Simulation summary

Calculations on K₂CdSnCl₆ (R3) with HLE16 yield an average high-frequency dielectric constant of 2.803, a long-wavelength refractive index n∞ averaged over polarisation directions of 1.674 and a birefringence (ne − no) of -0.013. With EV93, we obtain for Na2Ba2UO2S4 (P-1) (+1.5% biaxial strain in the (001) plane) an average high-frequency dielectric constant of 4.658 and a long-wavelength refractive index n∞ averaged over polarisation directions of 2.158. Calculations on Ga₂AlPAs₂ (Imm2) (biaxial ε∥ = -2%, (010) plane) with DFT (PBEsol) (remark: doubtful) yield an average high-frequency dielectric constant of 11.23 and a long-wavelength refractive index n∞ averaged over polarisation directions of 3.352. Calculations on CsNaLiSb (P2₁/m) with DFT (PBEsol) (remark: doubtful) yield an average high-frequency dielectric constant of 6.747 and a long-wavelength refractive index n∞ averaged over polarisation directions of 2.598.